YFe3 (space group R-3m), cobalt on the iron site (site 1 of 3), 11.1% Co-doped
functional: GGA-PBEsol
unit-cell edge length a: 4.991 Å
lattice constant c: 23.88 Å
mean distance between the dopant and its 7 nearest neighbours: 2.477 Å
volume change per atom: 0.351 %

SnGeBi2Sb2Te8, sheet
functional: PET-MAD-S 1.6 (machine-learned potential)
formation energy from the elements: -0.18 eV per atom